Calculated properties

- near-interface oxygen vacancy in a-SiO2/a-InGaZnO4, structural model 2, distance to interface 1 = 0.5 Å, in a-InGaZnO4, nearest neighbors 1 × In, 1 × Si, 1 × Zn: TASK (remark: one site in one model; a metastable level in HSE06; the glass itself may hold the carrier; includes a wider rearrangement of the stack; not converged with the cell's size; the same calculation in HSE06 missed its lab check) E_t − E_v (+1/0), a-InGaZnO4 1.70 eV
- V_O in a-In-Ga-O (In:Ga = 1:5), 180-atom supercell, sample 1, E_F at the CBM, referenced to ½O2: r2SCAN (remark: a learned potential made the glass; not checked against measurements) E_form (q = +2, most stable site) 2.62 eV, E_form (q = 0, most stable site) 3.09 eV
- HF2⁻-induced splitting of Si(OH)3-OSi(OH)3 (SiO2 model cluster) at its Si–O bond under aqueous conditions, 3 additional explicit water molecules, 1 M etchant, associative pathway, not the lowest path found: ωB97M-V/SMD//B3LYP-D4 (remark: this method missed its lab check) ΔG‡ at 25 °C (maximum rise in G from the reactants or any prior minimum) 46.9 kJ/mol
- gas-phase dissociative electron attachment e⁻ + Zr(MeCp)Me(OMe) → Zr(MeCp)(OMe) + CH3⁻: PBE0-D3(BJ)//ωB97X-D3(BJ) (remark: not checked against measurements) thermochemical threshold at 0 K 2.98 eV
- bare a-InGaZnO4 surface, C atom (in C4H10Al; bonded to 2 H, C and Al; C-C 1.53 Å, C-Al 1.97 Å) of reacted AlEt3 (split into C4H10Al (on O) and C2H5 (on Ga)), at a coverage of 0.86/nm²: r2SCAN+rVV10 (remark: one small patch, and a learned potential made the glass; other products may be lower) bond length d(C-H) 1.10 Å, perpendicular height above the outermost heavy atom of the adsorbate-free substrate 1.1 Å
- amorphous In-Ga oxide (In:Ga = 1:2), Ga atom (bonded to 5 O; to 6 O without the defect; 2.21 Å from the defect) at an O vacancy holding two H (charge +2; as one H on metal and a hydroxyl; the missing O was bonded to 4 Ga; nearest metals Ga at 1.8 Å, Ga at 2.0 Å, Ga at 2.2 Å, Ga at 2.2 Å and Ga at 3.3 Å): LAK on r2SCAN geometries (remark: such values missed their lab check; a learned potential made the glass) ⁷¹Ga NMR quadrupolar coupling parameter C_Q 19.7 MHz
- amorphous In-Ga-Zn-O (In:Ga:Zn = 2:1:2), nearest metal to an H on metal at interstitial H (charge -1): HSE06 on r2SCAN geometries (remark: such values missed their lab check, which had only other elements; a learned potential made the glass; some sites aren't minima in HSE06; some sites include a lasting rearrangement of the glass; most sites probably have a lower form) absolute value of C_Q(¹¹⁵In), averaged over 4 In-occupied sites 208 MHz, smallest ¹¹⁵In NMR quadrupolar coupling magnitude C_Q among 4 sites where the atom in question is indium 124 MHz, max abs(C_Q) for ¹¹⁵In over 4 sites where that atom is In 350 MHz, 1σ spread in the magnitude of C_Q(¹¹⁵In) across 4 In sites 99 MHz
- In-Ga-O in the amorphous phase (In:Ga at. ratio 1:1), In atom (neighbours O at 2.11, 2.17, 2.20, 2.22, 2.22 and 2.22 Å; nearest metal Ga at 3.02 Å; 5.08 Å from the defect) at an O vacancy (charge +1; the missing O was bonded to 1 In and 2 Ga; nearest metals Ga at 1.8 Å, Ga at 1.9 Å, In at 2.3 Å, In at 3.5 Å and Ga at 3.6 Å): LAK on r2SCAN geometries (remark: not checked against measurements; a learned potential made the glass; the isotropic part lacks core polarization; this form is never the stable one in HSE06) ¹¹⁵In isotropic hyperfine coupling constant 43.9 MHz, principal value of A(¹¹⁵In) with the smallest magnitude 41.7 MHz, middle eigenvalue of the In-115 hyperfine matrix (ordered by magnitude) 41.8 MHz, largest-magnitude principal value of the ¹¹⁵In hyperfine tensor 48.3 MHz